* TaNbCN (No. 5): MS-PBEl electronic density of states near the Fermi level (within about 0.4 eV) 0.298 states/eV per atom
* U₃ReO₁₂ (No. 229): DFT-PBEsol largest local magnetic moment (spin contribution) 0.154 μB